First-principles data

[r2SCAN meta-GGA] CdGeN2 (space group I-42d), +1.6% biaxial strain parallel to (001), zero out-of-plane strain: mean nearest-neighbour distance = 1.988 Å, smallest first-neighbour distance of nitrogen = 1.882 Å, maximum first-shell N–neighbour separation r_max = 1.882 Å
[r2SCAN meta-GGA] Rb3AuC4N4 (space group R3c), on the lattice of K3AuC4N4: mean nearest-neighbour distance = 1.673 Å, average Rb-site bond length (8 nearest neighbors) = 3.038 Å